Simulation summary

r²SCAN+rVV10 run on amorphous Si90Al10 oxynitride with 90% N (remark: a learned potential made the glass) finished: Cahill-Pohl minimum thermal conductivity at 300 K = 1.6 W/mK, Cahill–Pohl κ_min in the high-temperature limit = 2.3 W/mK, P-wave velocity V_P = 9.73 km s⁻¹, shear wave speed = 5.61 km s⁻¹